Simulation summary

We ran r2SCAN meta-GGA on W3Ge2Si4 (Fmm2) (+0.8% (010) biaxial strain) and found that its energy difference ΔE with respect to the unstrained lattice is 2.980 meV/atom and its average in-plane stress (tensile positive) is 4.295 GPa.